Computed values

PbSi3Ge4 (space group Pm) | GFN1-xTB (tight binding) | elastic-constant Debye temperature TD 275.8 K
Ti3NbSi4 (space group Pmm2) | PBEsol | elastic-constant Debye temperature TD 573.4 K
K3YI6 (space group R-3) | PBEsol | elastic-constant Debye temperature TD 95.11 K
In2B3P5 (space group Imm2) | PBEsol | elastic-constant Debye temperature TD 471.5 K
Cu2LiBa (space group R3m) | HSE06 | elastic-constant Debye temperature TD 178.0 K
GaCd2CuS4 (space group I-4) | PBEsol | elastic-constant Debye temperature TD 278.4 K
ordered LaCr2Si1.5Ge0.5C (space group I4mm) | MACE-MPA-0 (machine-learned potential) | elastic-constant Debye temperature TD 501.7 K
PNO (space group I212121) | r2SCAN | elastic-constant Debye temperature TD 664.2 K
ordered HfS0.5Se0.5Te (space group Imm2) | PBEsol | elastic-constant Debye temperature TD 175.4 K
NaGeP (space group P3m1) | PBEsol | elastic-constant Debye temperature TD 337.2 K
CuY2Mg (space group P4mm) | PBEsol | elastic-constant Debye temperature TD 255.8 K
AlIn4AsN2Sb2 (space group Cm) | PET-OMat-S (machine-learned potential) | elastic-constant Debye temperature TD 244.0 K